At the r2SCAN+rVV10 on rev-vdW-DF2 geometries level, an ordered monolayer of the carboxylic acid C19H38O2 (R-COOH → RCOO* + ½ H2, R = octadecyl) on bare Ru(0001) substrate (packing density 5.29 molecules/nm², 1 per supercell) (remark: not checked against measurements) shows a reaction energy per molecule (from the uncoated surface and the gas, negative if favourable) of -2.80 eV and a work function of the uncoated surface of 5.16 eV.
According to HSE06 ΔSCF on r2SCAN+rVV10 geometries, a surface In atom (bonded to 3 P, and to Cl of the adsorbate; 0.3 Å below the adsorbate-free surface's top heavy atom) beside reacted SiCl4 (split into Cl3Si (on P) and Cl (on In)) on clean (110) surface of InP (at a coverage of 0.68/nm²) (remark: its lab check passed, but had no case like this; other products may be lower) has a core-level In 3d5/2 binding-energy shift (relative to the substrate's own line) of 0.09 eV.
According to r2SCAN ΔSCF on r2SCAN+rVV10 geometries, a Cl atom (in Cl2HOV; bonded to V; one of 2 alike) of the adsorbed product of the step O-VCl3* + H2O → O-VCl2(OH)* + HCl (earlier: VCl4 binds at O-H and loses Cl as HCl) on (101) surface of α-cristobalite SiO2 with a single-silanol density of 4.9 nm⁻² (at a coverage of 0.61/nm²) (remark: not checked against measurements; the product may have lower forms) has a core-level Cl 2p3/2 binding-energy shift (relative to Cl bonded to H in gaseous HCl) of -2.77 eV, an initial-state part of the Cl 2p3/2 shift (relative to Cl bonded to H in gaseous HCl) of -0.48 eV and a final-state (screening) part of the Cl 2p3/2 shift (relative to Cl bonded to H in gaseous HCl) of -2.29 eV.
At the rev-vdW-DF2 level, C2H4* dissociation to CH2CH* + H* at the (100) surface of rhodium (remark: this method missed its lab check) shows an activation barrier from the adsorbed reactant of 0.38 eV and an energy of the transition state relative to the gas-phase reactant of -1.05 eV.
According to r2SCAN+rVV10, the reaction Si-N-H* + TaCl5 → Si-N-TaCl4* + HCl (next cycle's ligand exchange; following N-H* + SiCl4 → N-SiCl3* + HCl and then N-SiCl3* + NH3 → N-SiCl2(NH2)* + HCl and then N-SiCl2(NH2)* + NH3 → N-SiCl(NH2)2* + HCl and then N-SiCl(NH2)2* + NH3 → N-Si(NH2)3* + HCl; the grafted Si is bonded to one NH of the surface) on β-Si3N4(0001) with 6.0 NH2 and 6.0 NH per nm² (1.50 nm² cell) has a zero-point correction to the activation barrier (from the adsorbed state) of -0.01 eV, a zero-point correction to the transition-state energy (relative to the separated reactants) of 0.04 eV, a zero-point correction to the adsorption energy before reaction of 0.06 eV and a zero-point correction to the reaction energy (from the separated reactants to the separated products) of -0.14 eV.
At the PBE0-D3(BJ)/SMD//B3LYP-D4 level, the aqueous cleavage of the Ta-O bond of TaO(OH)2-OTaO(OH)2 (a cluster model of Ta2O5) by water (6 further explicit waters, in pure water, hydrolysis) (remark: this method missed its lab check; the change with temperature is unreliable; the metal has fewer neighbors than in many solids, so may react far more easily than its film; the metal may hold too few waters; ωB97M-V's barriers on metals are below measured ones; forms with a further bridge, which can be much lower, were left out) shows a log10 of the Eyring rate per bond in s⁻¹ (80 °C, in pure water) of 3.5 and a log10 of the Eyring rate per bond in s⁻¹ (160 °C, in pure water) of 5.1.
According to r2SCAN + T-matrix and Boltzmann transport, Al on C's site in 4H-SiC in P63mc (4H polytype, hexagonal (h) C site, charge +3, 2 unpaired electrons, Al relaxed off the site, like an interstitial beside a vacancy, no free-carrier scattering, 1e20 defects/cm³, 300 K, relaxation-time approximation) (remark: this method missed its lab check on dopants that give free carriers; the defect's scattering is probably a little low; leaves out scattering by the defect's spin or reorientation) has a phonon frequency (below which 50% of the heat is carried) of 2.4 THz and a phonon mean free path (below which 50% of the heat is carried) of 1800 nm.
According to r2SCAN ΔSCF on r2SCAN+rVV10 geometries, an N atom (bonded to 2 N, and to Hf of the surface) of intact adsorbed benzotriazole on HfO2(-111) (monoclinic, clean surface) (at a coverage of 0.76/nm²) (remark: not checked against measurements; at best metastable, as a reacted form is lower) has an initial-state part of the N 1s shift (relative to N bonded to 2 N in gaseous benzotriazole) of 2.38 eV.
At the r2SCAN+rVV10 level, the band of the wag of CH2 bonded to C and Ir (mixed with the rock of CH3 bonded to C; one mode per cell) at the reacting site before the step ZnEt* → Zn* + Et* (earlier: ZnEt2 dissociates at its bond to Et) on adsorbate-free Ir(111) (1.0 nm² surface cell) (remark: not checked against measurements; noisy force constants) shows an infrared intensity (per cell, field normal to the surface) of 8.0 km/mol.
At the r2SCAN ΔSCF on HSE06 geometries level, a Si atom (bonded to 2 O at 1.64 to 1.66 Å, 1 C at 1.97 Å and 1 Si at 2.48 Å; 1.4 Å from the defect's centre; 1.6 Å into the amorphous SiO2 from the interface) at an O vacancy (charge 0; 2.6 Å into the amorphous SiO2 from the interface) in a stack of 4H-SiC(1-100)/SiO2 interface structure (remark: atoms' shifts narrowly missed their lab check; one small model of the interface; the frozen core made Si's shifts 12% too large in test molecules) shows a core-level Si 2p binding-energy shift (relative to the same atom without the defect) of -0.53 eV.
At the r2SCAN+rVV10 level, substrate-free 1L 1T-HfS2 containing an intralayer B interstitial (remark: a carrier spreads over the cell; such values missed their lab check) shows a transition level above valence band (+1/0) of 1.37 eV, a transition level below conduction band (+1/0) of 0.26 eV, a transition level relative to the vacuum level (+1/0) of -5.34 eV, a transition level above valence band (0/-1) of 1.70 eV, a transition level below conduction band (0/-1) of -0.08 eV and a transition level relative to the vacuum level (0/-1) of -5.01 eV.
According to r2SCAN+rVV10, a short-circuited Ru(0001)/HfO2(111)/Ru(0001) capacitor with a polar Pca2_1 film (6 cation planes thick, hcp Ru strained to fit the film, abrupt single-domain model, polarization counted from cubic fluorite, with 1/2 O added and 1/2 H added for each outermost cation at its top interface, polarized away from the top interface, at the interface that the polarization points away from) (remark: not checked against measurements) has a greatest height of the film's O beyond its outermost cations of 2.14 Å.